[HISS] ordered Hf0.5Zr0.5O2 (Pc), Pt_Hf defect, total magnetization (μB): 0 for q = 0, 1 for q = -1 (remark: such values missed their lab check): emission bandwidth at 0 K for electron capture by a center of charge 0 = 0.63 eV
[optB88-vdW//r2SCAN+rVV10] amorphous TiO2 with 4.1 OH per nm², reaction [C6H5N]H* + Ru(EtCp)2 → [C6H5N]Ru(EtCp)* + EtCpH (Ru(EtCp)2 = bis(ethylcyclopentadienyl)ruthenium) at a full inhibitor layer of aniline (bound by aniline + OH* → C6H6N* + H2O; 2.7 per nm²), less one molecule per cell,, 1.46 nm² cell (remark: not checked against measurements; one patch of a glass that a learned potential made; the separated products may be too high): net reaction energy with reactants and products at infinite separation = 0.66 eV
[PBEsol + Boltzmann transport] Al-terminated (100) surface of CsCl-type NiAl with one O adatom per supercell, surface cell area 131 Å² (remark: the same calculation in r2SCAN missed its lab check on pure metals): diffuse scattering fraction 1 - p (0 for specular scattering) = 0.235, slope of film resistivity versus inverse thickness per surface, thick-film limit = 2.69 μΩ cm nm, σ_d (diffuse scattering, per defect) = 27.7 Å², increase in ρt over the clean surface, normalized to 1 defect per nm² = 3.18 μΩ cm nm
[ωB97M(2)//PBE0-D3(BJ)] gas-phase reaction Ru(acac)3 + HF → RuF(acac)2 + Hacac, acac: acetylacetonato (remark: not checked against measurements): reaction enthalpy at 298 K = 139.1 kJ mol⁻¹
[r2SCAN+rVV10] TiN(100) (clean surface), reaction MoCl5 → MoCl4* + Cl* at a full inhibitor layer of benzenethiol (bound by PhSH → C6H5S* + ½ H2; 2.8 per nm²), less one molecule per cell,, 1.78 nm² supercell (remark: not checked against measurements; an unconfirmed saddle; the inhibitors move aside, over an unknown barrier): E_TS − E(separated reactants) = -4.22 eV, E_TS − E_IS, with the adsorbed state as initial state (IS) = 1.21 eV, transition-state destabilization by the inhibitor (positive if raised), inhibited minus uninhibited surface at their respective best sites = 1.41 eV
[r2SCAN with HSE06 band edges] wurtzite AlN, Co_Al defect (remark: less sure for a partly filled d or f shell; the host's gap may be too narrow; this method missed its lab check): (+2/+1) CTL above the VBM = 0.52 eV, (+2/+1) CTL below the CBM = 5.07 eV, (+1/0) CTL above the VBM = 1.18 eV, donor ionization energy (+1/0) = 4.41 eV, acceptor ionization energy (0/-1) = 2.48 eV, (0/-1) CTL below the CBM = 3.11 eV
[optB88-vdW//rev-vdW-DF2] MoO2Cl adsorbed on Mo(110) precovered with 16.9 Si per nm², 1.12 nm² cell (remark: the same calculation in rev-vdW-DF2 missed its lab check on clean surfaces; an adsorbed state may be short-lived): coverage-induced change in adsorption energy from the clean surface (positive if weaker) = 1.67 eV
[transition-state theory with Eckart tunneling on r2SCAN-D4//ωB97X-D3(BJ)] the gas-phase silylation Ga(CH3)3 + SiH2Cl2 → Ga(SiHCl2)(CH3)2 + CH4 (remark: not checked against measurements): log₁₀ of the rate coefficient in cm³ molecule⁻¹ s⁻¹ at 100 °C in the high-pressure limit = -29.6, log₁₀ of the rate coefficient in cm³ molecule⁻¹ s⁻¹ at 200 °C in the high-pressure limit = -26.5, log₁₀ of the rate coefficient in cm³ molecule⁻¹ s⁻¹ at 300 °C in the high-pressure limit = -24.4, log₁₀ of the rate coefficient in cm³ molecule⁻¹ s⁻¹ at 400 °C in the high-pressure limit = -22.9
[harmonic transition-state theory on r2SCAN+rVV10//rev-vdW-DF2] step from SiH4* + Cl* to SiH3* + HCl* on the C49-TiSi2(021) slab terminated by silicon (axes chosen so that b > c > a) (remark: the same calculation in rev-vdW-DF2 missed its lab check on barriers; DFT didn't follow the whole path): base-10 logarithm of the per-site forward rate constant in s⁻¹ at 200 °C and unit coverages = 2.9, base-10 logarithm of the per-site forward rate constant in s⁻¹ at 300 °C and unit coverages = 4.6, base-10 logarithm of the per-site forward rate constant in s⁻¹ at 400 °C and unit coverages = 5.8, log10 of the reverse rate constant in s⁻¹ at 300 °C, per site at unit coverages = 8.4
[rev-vdW-DF2] the reaction WCl6* → WCl5* + Cl* on W(110) (remark: it probably has a faster way to split): W-Cl bond length in the transition state (breaking bond) = 3.34 Å, transition-state imaginary-mode wavenumber with immobile slab atoms, sign dropped = 47 cm⁻¹, net atomic Bader charges summed over the adsorbate in the transition state = -1.20 e, change in forward activation energy on including zero-point energy = -0.01 eV
[PBE0-D3(BJ)//ωB97X-D3(BJ)] loss of Cl⁻ from FeOCl2 on gas-phase electron attachment to leave neutral FeOCl (remark: not checked against measurements; the double hybrid and the other functionals disagree; a ground state's spin is unsure): 0 K thermochemical limit for the reaction = -1.20 eV
[optB88-vdW//rev-vdW-DF2] reaction Ta((CH3)3CNH)(NH)* → Ta((CH3)3CNH)N* + H* on N-terminated ε-TaN(10-11) (remark: this method puts whole depositions too far uphill): reaction energy relative to isolated adsorbed species, without coadsorbate interactions = -0.69 eV